DFT results

crystal & system & method & remark & log10 of the uptake rate ratio of W(110) to SiO$_2$ at 150 °C \\
\hline
clean W(110) surface versus an a-SiO$_2$ surface with 4.1 OH groups per nm² & initial uptake of HfCl4 after the inhibitor CF3COOH (100 Pa; a layer with a one-molecule gap in each cell wherever it stays), gas-phase precursor at a pressure of 10 Pa & transition-state theory on rev-vdW-DF2//r2SCAN+rVV10 (no better than guessing on published processes) & this method missed its lab check on sticking probabilities; first steps on ideal surfaces, not a film's selectivity; one patch of a glass that a learned potential made; the slab has a lower form; this approach missed its lab check on selectivity; uptake on W(110) is rough & 0.1 \\